monoclinic C4H8Cl2O2Sn (P2_1/c) by r²SCAN+rVV10 -> electric field gradient Vzz at Sn -48.9 ×10²¹ V/m², ηQ(Sn) 0.43
Cs2Hg3S4 (Ibam) by r²SCAN+rVV10 -> electric field gradient Vzz at Cs 5.98 ×10²¹ V/m², ηQ(Cs) 0.32, magnitude of CQ(Cs) 0.496 MHz, maximum cesium nuclear quadrupole resonance (NQR) frequency 0.105 MHz, electric field gradient Vzz at S -11.6 ×10²¹ V/m², ηQ(S) 0.81
KNaCuCl3 (Cmcm) by r2SCAN meta-GGA -> electric field gradient Vzz at K -0.147 ×10²¹ V/m², ηQ(K) 0.86, magnitude of CQ(K) 0.214 MHz, maximum potassium nuclear quadrupole resonance (NQR) frequency 0.119 MHz, electric field gradient Vzz at Na 0.156 ×10²¹ V/m², ηQ(Na) 0.43
monoclinic Ag2In4Ga (C2/m) by r2SCAN meta-GGA -> electric field gradient Vzz at Ag -0.67 ×10²¹ V/m², ηQ(Ag) 0.45, electric field gradient Vzz at Ga 1.37 ×10²¹ V/m², ηQ(Ga) 0.46, magnitude of CQ(Ga) 5.67 MHz, maximum gallium nuclear quadrupole resonance (NQR) frequency 2.93 MHz
La3BiO6 (R-3) by r2SCAN meta-GGA -> electric field gradient Vzz at La -13.8 ×10²¹ V/m², ηQ(La) 0.43, magnitude of CQ(La) 68.5 MHz, maximum lanthanum nuclear quadrupole resonance (NQR) frequency 14.4 MHz
Zr4ZnGa3 (Pmm2) by r2SCAN meta-GGA -> electric field gradient Vzz at Zn 2.39 ×10²¹ V/m², ηQ(Zn) 0.36, magnitude of CQ(Zn) 7.05 MHz, maximum zinc nuclear quadrupole resonance (NQR) frequency 2.06 MHz
triclinic MnC10O2N8H8 (P-1) by r²SCAN+rVV10 -> electric field gradient Vzz at Mn 3.00 ×10²¹ V/m², ηQ(Mn) 0.21, magnitude of CQ(Mn) 23.9 MHz, maximum manganese nuclear quadrupole resonance (NQR) frequency 7.11 MHz, electric field gradient Vzz at O 25.3 ×10²¹ V/m², ηQ(O) 0.60
monoclinic FePS (P2_1/c) by r2SCAN meta-GGA -> electric field gradient Vzz at Fe -6.47 ×10²¹ V/m², ηQ(Fe) 0.24, electric field gradient Vzz at P 10.1 ×10²¹ V/m², ηQ(P) 0.22, electric field gradient Vzz at S -6.25 ×10²¹ V/m², ηQ(S) 0.59
orthorhombic YB2C (Pbam) by r2SCAN meta-GGA -> electric field gradient Vzz at Y 2.93 ×10²¹ V/m², ηQ(Y) 0.76, electric field gradient Vzz at C 0.94 ×10²¹ V/m², ηQ(C) 0.40
orthorhombic Fe2CoPd5 (Pbam) by r2SCAN meta-GGA -> electric field gradient Vzz at Fe -0.37 ×10²¹ V/m², ηQ(Fe) 0.63, electric field gradient Vzz at Co -1.22 ×10²¹ V/m², ηQ(Co) 0.77, magnitude of CQ(Co) 12.4 MHz, maximum cobalt nuclear quadrupole resonance (NQR) frequency 2.49 MHz
orthorhombic CrNiIr2 (Pmmm) by r2SCAN meta-GGA -> electric field gradient Vzz at Cr -3.07 ×10²¹ V/m², ηQ(Cr) 0.75, magnitude of CQ(Cr) 11.1 MHz, maximum chromium nuclear quadrupole resonance (NQR) frequency 6.06 MHz, electric field gradient Vzz at Ni 2.48 ×10²¹ V/m², ηQ(Ni) 0.22
monoclinic LuCrOS2 (C2/m) by r2SCAN meta-GGA -> electric field gradient Vzz at Lu 21.9 ×10²¹ V/m², ηQ(Lu) 0.00, magnitude of CQ(Lu) 1846 MHz, maximum lutetium nuclear quadrupole resonance (NQR) frequency 396 MHz, electric field gradient Vzz at O 3.53 ×10²¹ V/m², ηQ(O) 0.10
triclinic CaCrP2O7 (P-1) by r²SCAN+U -> electric field gradient Vzz at Ca 2.89 ×10²¹ V/m², ηQ(Ca) 0.42, magnitude of CQ(Ca) 2.85 MHz, maximum calcium nuclear quadrupole resonance (NQR) frequency 0.600 MHz, electric field gradient Vzz at Cr -2.37 ×10²¹ V/m², ηQ(Cr) 0.65
SrCoAl4 (Pmma) by r2SCAN meta-GGA -> electric field gradient Vzz at Sr -3.81 ×10²¹ V/m², ηQ(Sr) 0.91, magnitude of CQ(Sr) 28.1 MHz, maximum strontium nuclear quadrupole resonance (NQR) frequency 4.35 MHz, electric field gradient Vzz at Co 1.18 ×10²¹ V/m², ηQ(Co) 0.76
tetragonal Sc2HfSi2 (P4/mbm) by r2SCAN meta-GGA -> electric field gradient Vzz at Sc 0.41 ×10²¹ V/m², ηQ(Sc) 0.78, magnitude of CQ(Sc) 2.16 MHz, maximum scandium nuclear quadrupole resonance (NQR) frequency 0.433 MHz, electric field gradient Vzz at Hf 16.4 ×10²¹ V/m², ηQ(Hf) 0.00
cubic Dy3PbC (Pm-3m) by r2SCAN meta-GGA -> electric field gradient Vzz at Pb 0.00 ×10²¹ V/m², electric field gradient Vzz at C 0.00 ×10²¹ V/m²